Q: What does r²SCAN give for a neutral vacant phosphorus site in Y3PO3 (#2) (28-atom cell)?
A: The net spin magnetization integrated over the cell is 1 μ_B and the highest spin moment of any atom is 0.055 μ_B.

Q: What does HISS give for a thallium-for-lead substitution (site 2 of 2) in Cs3RbCd2Pb2 (#6) (1 in 8)?
A: The net spin magnetization integrated over the cell is 1 μ_B and the highest spin moment of any atom is 0.141 μ_B.

Task: estimate the r²SCAN result for an arsenic-for-tellurium substitution (site 2 of 3) in Cd3SeTe2 (#21) (12.5% As) (remark: doubtful).
Answer: net spin magnetization integrated over the cell 0.222 μ_B and highest spin moment of any atom 0.092 μ_B

Q: What does EV93 give for a neutral Cs vacancy (site 2 of 2) in Cs2Na3LiAs2 (Pm) (32-atom cell) (remark: doubtful)?
A: The net spin magnetization integrated over the cell is 0.495 μ_B and the highest spin moment of any atom is 0.062 μ_B.

Task: estimate the r2SCANh result for a neutral W-on-Te antisite in WMo2S5Te (P3m1) (36-atom cell).
Answer: net spin magnetization integrated over the cell 2 μ_B and highest spin moment of any atom 1.081 μ_B

Task: estimate the r²SCAN result for a nickel-for-vanadium substitution in wolframite-type indium vanadate (#13) (1 in 4).
Answer: net spin magnetization integrated over the cell 1 μ_B and highest spin moment of any atom 0.339 μ_B

Task: estimate the r2SCAN+rVV10 result for a tellurium-for-tantalum substitution in Ba2LaTaO6 (#148) (1 in 4) (remark: doubtful).
Answer: net spin magnetization integrated over the cell 0.926 μ_B

Task: estimate the PBEsol result for Ti substituting for Fe in LiLa2FeO6 (R-3) (1 in 4) (remark: not the ground state; doubtful).
Answer: net spin magnetization integrated over the cell 9.94 μ_B